crystal	space group	method	result
Ti2FeCo2IrAl2	P-4m2	r2SCAN	magnitude of the spin contribution to the iron magnetic moment in the presence of SOC 1.06 Bohr magnetons; total spin magnetic moment with spin-orbit coupling 0.42 μB per formula unit
BiMnSe3	P2_1/m	r²SCAN+rVV10	Mn magnetic moment 3.93 Bohr magnetons
Na2SrSnS4	R3c	r2SCAN	bandgap pressure coefficient α_P 20.5 meV/GPa; calculated V(dE_g/dV) -0.62 eV; calculated hydrostatic deformation potential of the lowest direct gap (dE/d ln V) -0.60 eV; bulk modulus −V(∂P/∂V) 30.2 GPa
TlSrO2Br	P2_1/m	r²SCAN+SOC	valence-band spin splitting Δ_v 0.00 meV; k-linear spin-splitting coefficient of the valence band 0.00 eV Å; CB spin splitting 0.00 meV; conduction-band spin-splitting coefficient α 0.00 eV Å
Rh2GaB2	I4/mmm	r2SCAN	unscreened Drude plasma frequency ħω_p 4.33 eV; minimum unscreened plasma energy over polarizations 2.71 eV; lowest plasmon energy 10.27 eV; total solar absorptance of an opaque surface 49 %; luminous transmittance T_lum for a 10 nm thin film 44 %; bandwidth of hyperbolic dispersion 0.14 eV
La2CoCuAu	Cmcm	r2SCAN	average net Bader charge per La atom 1.40 e; average net Bader charge per Co atom -0.84 e; average net Bader charge per Cu atom -0.51 e; average net Bader charge per Au atom -1.45 e
RaMnO3	P6_3/mmc	r²SCAN+U	conduction-band effective mass 1.90 m_0
YRh5Sn2	Immm	r2SCAN	electric field gradient V_zz at Y 8.47 ×10²¹ V/m²; EFG asymmetry (Y) 0.45; electric field gradient V_zz at Sn -12.9 ×10²¹ V/m²; EFG asymmetry (Sn) 0.56